* BeMgCd2Te2Se2 in Cmm2, orthorhombic: HSE06 hybrid DFT calculated E_g 1.96 eV
* KNaTl2I4 in P2/m, -1.5% uniaxial strain along [100]: DFT-LDA calculated E_g 2.49 eV
* KNa4CuO2Se in P4/mmm, tetragonal, ε_[001] = -1.5%, uniaxial: HSEsol calculated E_g 2.79 eV
* NaIrTe2 in P-3m1, trigonal: rSCAN calculated E_g 0.82 eV
* Zn3CdIn2P2N8 in P1: HSE06 hybrid DFT calculated E_g 2.39 eV
* CuAuF4 in C2/m, monoclinic: HSE06+D3(BJ) calculated E_g 2.54 eV
* Sc2Au4ZnGa in P4/mmm, tetragonal, fixed Sc2Rh4ZnGa cell: WC calculated E_g 0.00 eV
* PdZnF4 in I-4, tetragonal: HSE06 hybrid DFT calculated E_g 3.76 eV